[DFT-LDA] Y-substituted Pbca ZrO2 (6.25% of cation sites) carrying both compensating (1.56%) and uncompensated (3.12%) vacancies on the O sublattice, fully relaxed, single Zr30Y2O61 SQS (remark: not checked against measurements): shortest edge of the pseudocubic cell = 5.000 Å, middle edge of the pseudocubic cell = 5.042 Å, longest edge of the pseudocubic cell = 5.207 Å